According to r2SCAN+rVV10, Si(110) with one H on every top Si atom after H→Cl exchange of 2.4 per nm² (1.25 nm² surface cell) (remark: from a provisional projection) has a mean ICOHP of the intact back bonds to Si before the modification (surface Si bonded to 1 Cl of the added atoms) of -5.56 eV and a mean ICOHP of the intact back bonds to Si after the modification (surface Si bonded to 1 Cl of the added atoms) of -5.56 eV.